Simulation summary

At the r2SCAN+rVV10 level, AlMe3 adsorbed on bare Ni(111) (coverage 1.20 per nm², reacted: split into AlCH3 (on Ni) and 2 × CH3 (on Ni), 2 Al-C bonds opened) (remark: this method missed its lab check; counts from the monomer, though the vapour can be largely dimers; other products may be lower) shows a reactive adsorption energy E_ads vs. gas-phase adsorbate (more negative = stronger binding) of -2.45 eV.
According to r2SCAN+rVV10, F2 adsorbed on F-terminated Si(100)-(2×1) with one F per dimer atom (coverage 0.85 per nm², reacted: split into 2 × F (on Si), 1 F-F bond opened) (remark: not checked against measurements; other products may be lower) has a reactive adsorption energy E_ads vs. gas-phase adsorbate (more negative = stronger binding) of -8.54 eV.
At the HSE06-D3//r2SCAN+rVV10 level, hexafluoroacetylacetone (enol) adsorbed on bare monoclinic HfO2(-111) (coverage 0.76 per nm², reacted: split into C5HO2F6 (on Hf) and H (on O), 1 O-H bond opened) (remark: not checked against measurements; other products may be lower) shows a reactive adsorption energy E_ads vs. gas-phase adsorbate (more negative = stronger binding) of -2.80 eV.
At the r2SCAN+rVV10 level, acetylacetone (enol) adsorbed on bare α-Al2O3(0001) (coverage 0.73 per nm², reacted: split into C5H7O2 (on Al) and H (on O), 1 O-H bond opened) (remark: other products may be lower) shows a reactive adsorption energy E_ads vs. gas-phase adsorbate (more negative = stronger binding) of -3.13 eV.
At the RPBE-D3//r2SCAN+rVV10 level, α-cristobalite SiO2(101) with 4.9 Si-CH3 per nm² and adsorbed WF6 (coverage 0.61 per nm², reacted: split into WCH3F5 (with CH3 from the surface, unbound) and F (on Si), 1 W-F bond opened) (remark: not checked against measurements; other products may be lower) shows a reactive adsorption energy E_ads vs. gas-phase adsorbate (more negative = stronger binding) of -0.18 eV.
At the ωB97M-V//r2SCAN+rVV10 level, AlMe2Cl adsorbed on hydroxylated wurtzite ZnO(0001), with 5.6 bridging OH per nm² (coverage 0.92 per nm², reacted: split into AlC2H6 (on O) and Cl (on Zn), 1 Al-Cl bond opened) (remark: not checked against measurements; the slab has an unscreened polarization field; counts from the monomer, though the vapour can be largely dimers; other products may be lower) shows a reactive adsorption energy E_ads vs. gas-phase adsorbate (more negative = stronger binding) of -3.93 eV.
According to rev-vdW-DF2//r2SCAN+rVV10, SiF2 adsorbed on Si0.5Ge0.5(100)-(2×1), with one H on each dimer atom (coverage 0.82 per nm², reacted: its Si on 1 Ge and 1 Si, inserted into a surface bond, and in the surface 1 Ge-Si bond opened) (remark: not checked against measurements; one random arrangement of the alloy; other products may be lower) has a reactive adsorption energy E_ads vs. gas-phase adsorbate (more negative = stronger binding) of -1.63 eV.
According to r2SCAN+rVV10, acetic acid adsorbed on TiN(111), with a full layer of O in the places of the next N (coverage 1.08 per nm², reacted: split into C2H3O2 (on Ti) and H (on O), 1 O-H bond opened) (remark: not checked against measurements; an idealized termination; other products may be lower) has a reactive adsorption energy E_ads vs. gas-phase adsorbate (more negative = stronger binding) of -1.31 eV.
According to r2SCAN+rVV10, HCl adsorbed on bare rutile TiO2(110) (coverage 0.87 per nm², reacted: split into Cl (on Ti) and H (on O), 1 Cl-H bond opened) (remark: not checked against measurements; depends on the slab's thickness) has a reactive adsorption energy E_ads vs. gas-phase adsorbate (more negative = stronger binding) of -1.54 eV.
According to vdW-DF2, HCOOH adsorbed on bare RuAl(110) (coverage 1.00 per nm², reacted: split into CHO2 (on Al and Ru) and H (on Ru), 1 C-H bond opened) (remark: the same calculation in r2SCAN+rVV10 missed its lab check; other products may be lower) has a reactive adsorption energy E_ads vs. gas-phase adsorbate (more negative = stronger binding) of -0.88 eV.
According to HSE06-D3//r2SCAN+rVV10, Ta(NtBu)(NEt2)3 adsorbed on β-Si3N4(0001) with 6.0 OH and 6.0 NH per nm² (coverage 0.67 per nm², reacted: TaC16H40N4 (with H from the surface, unbound)) (remark: not checked against measurements; the surface is metastable, as it has a lower form; other products may be lower) has a reactive adsorption energy E_ads vs. gas-phase adsorbate (more negative = stronger binding) of -1.47 eV.
According to RPBE, HBr on θ = 0.5 ML O (threefold hollows, 2×1) on Mo(110) (coverage 0.89 per nm², reacted: split into Br (on Mo) and H (on Mo), 1 Br-H bond opened) (remark: not checked against measurements) has a reactive adsorption energy E_ads vs. gas-phase adsorbate (more negative = stronger binding) of -1.37 eV.
According to r2SCAN+rVV10, adsorbed CO on amorphous InGaZnO4 at an OH coverage of 6.9 groups per nm² (coverage 0.86 per nm², reacted: CHO2 (with OH from the surface, on In and Zn)) (remark: not checked against measurements; one small patch, and a learned potential made the glass; the surface is metastable, as it has a lower form; other products may be lower) has a reactive adsorption energy E_ads vs. gas-phase adsorbate (more negative = stronger binding) of -0.54 eV.
According to rev-vdW-DF2, InMe2Cl adsorbed on bare Cu(111) (coverage 1.14 per nm², reacted: split into InCH3 (on Cu), CH3 (on Cu) and Cl (on Cu), 1 In-C and 1 In-Cl bonds opened) (remark: the same calculation in r2SCAN+rVV10 missed its lab check; counts from the monomer, though the vapour can be largely dimers) has a reactive adsorption energy E_ads vs. gas-phase adsorbate (more negative = stronger binding) of -1.67 eV.
According to rev-vdW-DF2, B2H6 adsorbed on bare C54-TiSi2(001) (coverage 0.64 per nm², reacted: 1 of its B on 1 Ti, 1 of its B on 1 Si and 1 Ti, 3 of its H on 1 Ti, rearranged, and in the adsorbate 1 B-H bond opened) (remark: not checked against measurements; the thin slab distorts; the surface is metastable, as it has a lower form; other products may be lower) has a reactive adsorption energy E_ads vs. gas-phase adsorbate (more negative = stronger binding) of -1.38 eV.
According to rev-vdW-DF2, Cl2 adsorbed on the bare (0001) facet of Ti (coverage 0.84 per nm², reacted: split into 2 × Cl (on Ti), 1 Cl-Cl bond opened) (remark: the same calculation in r2SCAN+rVV10 missed its lab check; the program warned about an electronic state) has a reactive adsorption energy E_ads vs. gas-phase adsorbate (more negative = stronger binding) of -7.47 eV.
At the vdW-DF2 level, F2 adsorbed on bare θ-TaN(0001), ending in Ta (coverage 1.12 per nm², reacted: split into 2 × F (on Ta), 1 F-F bond opened) (remark: the same calculation in r2SCAN+rVV10 missed its lab check; the surface is metastable, as it has a lower form) shows a reactive adsorption energy E_ads vs. gas-phase adsorbate (more negative = stronger binding) of -9.79 eV.
At the vdW-DF2 level, SiCl4 adsorbed on the bare (110) facet of W (coverage 0.88 per nm², reacted: split into SiCl (on W) and 3 × Cl (on W), 3 Si-Cl bonds opened) (remark: the same calculation in r2SCAN+rVV10 missed its lab check; other products may be lower) shows a reactive adsorption energy E_ads vs. gas-phase adsorbate (more negative = stronger binding) of -3.92 eV.
At the RPBE-D3//r2SCAN+rVV10 level, AlN(10-10) with one OH on each top Al and one H on each top N, with adsorbed HCl (coverage 1.08 per nm², reacted: split into Cl (unbound) and H (on O), 1 Cl-H bond opened) (remark: not checked against measurements; the surface is metastable, as it has a lower form) shows a reactive adsorption energy E_ads vs. gas-phase adsorbate (more negative = stronger binding) of -0.61 eV.
According to RPBE-D3//r2SCAN+rVV10, CF2 on GaN(0001) with the top Ga atoms 75% OH- and 25% H2O-covered (coverage 0.95 per nm², reacted: CHF2 (with H from the surface, on O)) (remark: not checked against measurements; the slab has an unscreened polarization field; the surface is metastable, as it has a lower form; other products may be lower) has a reactive adsorption energy E_ads vs. gas-phase adsorbate (more negative = stronger binding) of -2.60 eV.
According to r2SCAN+rVV10, SiI4 adsorbed on bare Ru(0001) (coverage 0.99 per nm², reacted: split into Si (on Ru) and 4 × I (on Ru), 4 I-Si bonds opened) (remark: this method missed its lab check) has a reactive adsorption energy E_ads vs. gas-phase adsorbate (more negative = stronger binding) of -8.75 eV.
According to HSE06-D3//r2SCAN+rVV10, NF3 on a hydroxylated hexagonal La2O3(0001) slab with 10.0 surface OH per nm² (coverage 0.83 per nm², reacted: split into NF2 (unbound) and F (on La), 1 F-N bond opened) (remark: not checked against measurements; one of several forms of this termination; the surface is metastable, as it has a lower form; other products may be lower) has a reactive adsorption energy E_ads vs. gas-phase adsorbate (more negative = stronger binding) of -0.35 eV.
According to RPBE-D3//r2SCAN+rVV10, clean monoclinic ZrO2(-111) substrate after Cl2 adsorption (coverage 0.75 per nm², reacted: split into Cl (on O) and Cl (on Zr), 1 Cl-Cl bond opened) (remark: not checked against measurements; other products may be lower) has a reactive adsorption energy E_ads vs. gas-phase adsorbate (more negative = stronger binding) of -0.98 eV.
At the rev-vdW-DF2//r2SCAN+rVV10 level, SiH2Cl2 on the pristine bixbyite In2O3 (111) surface (coverage 0.56 per nm², reacted: split into SiH2Cl (on O) and Cl (on In), 1 Si-Cl bond opened) (remark: not checked against measurements; other products may be lower) shows a reactive adsorption energy E_ads vs. gas-phase adsorbate (more negative = stronger binding) of -2.67 eV.